Calculated properties

Task: estimate the r2SCAN+rVV10 result for Sb2CNH3F14 [P21/m].
Answer: V/N 12.2 A^3/atom

Task: estimate the r²SCAN result for monoclinic Ba₂Ag₅AmS₆ [#12].
Answer: V/N 23.6 A^3/atom